orthorhombic LaO6Pb2Ta in Amm2, no. 38
functional: PBE
computed electronic band gap: 2.68 eV

tetragonal AlN2Y in P4/mmm, no. 123
functional: PBEsol
me*: 0.07 m_e